Calculated properties

At the r2SCAN + T-matrix and Boltzmann transport level, Mo on Si's site in 4H-SiC (P63mc) (4H polytype, quasi-cubic (k) Si site, neutral, 2 unpaired electrons, 1e20 defects/cm³, averaged over directions) (remark: this method missed its lab check; leaves out scattering by the defect's spin or reorientation) shows a κL reduction at room temperature of 60 % and an increase in thermal resistivity at room temperature of 3.5 m K/kW.
According to r2SCAN + T-matrix and Boltzmann transport, Cu on Ga's site in zinc-blende GaAs (F-43m) (charge -2, no free-carrier scattering, 1e20 defects/cm³) (remark: this method missed its lab check on dopants that give free carriers; the defect's scattering is probably a little low; the change in the bonds probably reaches beyond the atoms calculated) has a κL reduction at room temperature of 18 % and an increase in thermal resistivity at room temperature of 5.1 m K/kW.
At the PBEsol (partly with r2SCAN force constants) + T-matrix and Boltzmann transport level, substitutional B on the N site (BN) in 2H-AlN (-2 charge state, 1 × 10²⁰ defects per cm³, excluding scattering by free carriers, isotropic average) (remark: the same calculation in r2SCAN missed its lab check on dopants that give free carriers; the defect's scattering is probably a little low; the change in the bonds probably reaches beyond the atoms calculated) shows a κL reduction at room temperature of 48 % and an increase in thermal resistivity at room temperature of 3.0 m K/kW.
At the HSE06 (partly with r2SCAN force constants) + T-matrix and Boltzmann transport level, substitutional K (KC) in cubic diamond (C) (defect charge +1, spin moment 2 μB, concentration 1·10²⁰ cm⁻³, neglecting scattering by free electrons and holes) (remark: the same calculation in r2SCAN missed its lab check on dopants that give free carriers; leaves out scattering by the defect's spin or reorientation; from a small supercell, whose images affect the defect strongly; rough, as it relaxed to another structure than r2SCAN's; that move may be an artifact of one k-point) shows a κL reduction at room temperature of 77 % and an increase in thermal resistivity at room temperature of 1.3 m K/kW.
According to PBEsol (partly with r2SCAN force constants) + T-matrix and Boltzmann transport, substitutional Fe on the In site (FeIn) in GaInZnO4 (R3m) (ordered cell, q = +2, 3 unpaired spins, no phonon-electron scattering, n_def = 1e20 cm⁻³, isotropic average) (remark: the same calculation in r2SCAN missed its lab check on dopants that give free carriers; the defect's scattering is probably a little low; leaves out scattering by the defect's spin or reorientation; the change in the bonds probably reaches beyond the atoms calculated; the real, disordered material conducts heat much less well; probably a little high, from the phonon mesh) has a κL reduction at room temperature of 21 % and an increase in thermal resistivity at room temperature of 12 m K/kW.
At the HSE06 (partly with r2SCAN force constants) + T-matrix and Boltzmann transport level, substitutional Na on the Al site (NaAl) in alpha-Al2O3 (-2 charge state, 1 × 10²⁰ defects per cm³, excluding scattering by free carriers, isotropic average) (remark: the same calculation in r2SCAN missed its lab check on dopants that give free carriers; the defect's scattering is probably a little low) shows a κL reduction at room temperature of 14 % and an increase in thermal resistivity at room temperature of 4.2 m K/kW.